Calculated properties

* the aqueous cleavage of the Ge-N bond of GeF3-NH2 (a cluster model of the oxidised surface of a nitride of Ge) by HF, 3 further explicit waters, etchant at 1 mol/L, associative path: ωB97M-V/SMD//B3LYP-D4 (remark: this method missed its lab check) electronic energy of the fourth transition state relative to the separated reactants (Ge-N breaks and 3 H transfers) -72.5 kJ/mol, electronic energy of the post-reactive complex measured from the reactants at infinite separation -170.1 kJ mol⁻¹
* O interstitial near the o-Hf<sub>0.5</sub>Zr<sub>0.5</sub>O<sub>2</sub>(100)/a-Al<sub>2</sub>O<sub>3</sub> interface, 0.6 Å into the orthorhombic Hf0.5Zr0.5O2 from interface 1, bonded to 1 Hf + 1 O + 1 Zr at charge 0, bonded to 2 Al + 1 Hf + 1 Zr at charge -2: HSE06 (remark: one site in one model; the defect moves or rebonds away from this site; its depth differs with its charge) total spin magnetisation in charge state -2 0.00 μB, distance from the O atom to its nearest bonded neighbor, Al, in the -2 charge state 1.999 angstrom, IAO atomic charge of O for the defect in charge state -2 -0.85 e
* C in Fd-3m, N on C's site next to S on C's site, charge +2, spin 1/2, about C3v symmetry, nucleus: C with 4 C at 1.52 to 1.55 Å, 2.3 Å from the atom with the most spin, mean of 3 alike: HSE06 smallest-magnitude principal value of the ¹³C hyperfine tensor 7.01 MHz, ¹³C hyperfine principal value A<sub>2</sub> (intermediate in magnitude) 7.29 MHz, largest-magnitude principal value of the ¹³C hyperfine tensor 11.8 MHz, core spin-polarisation contribution to the ¹³C Fermi contact term -0.78 MHz
* a shorted capacitor of polar (Pca21) ZrO2 (111) between Ru(0001) electrodes, 6 cation planes thick, hcp Ru strained to fit the film, abrupt single-domain model, polarization counted from cubic fluorite, with 1 O added for each outermost cation at its top interface, polarized away from the top interface: PBEsol on r2SCAN+rVV10 geometries (remark: not checked against measurements) ΔΦ<sub>Bn</sub> (top interface, vs. stoichiometric interface) 0.71 eV